Calculated properties

wurtzite AlN [P63mc], Hf on Al's site next to Zr on Al's site, charge +1, spin 1/2, about C1 symmetry, nucleus: Al with 4 N at 1.87 to 1.91 Å, 3.09 Å from the atom with the most spin
functional: HSE06 hybrid DFT
aluminum-27 nuclear quadrupole coupling eQV_zz/h: -3.24 MHz
η: 0.52
integrated spin magnetization in the atom's Voronoi volume: 0.066 electrons
integrated s spin density inside the atomic PAW sphere: -0.001 electrons
l = 1 component of the spin population in the atom's PAW sphere: 0.005 electrons
d-projected spin magnetization within the atom's PAW sphere: 0.008 electrons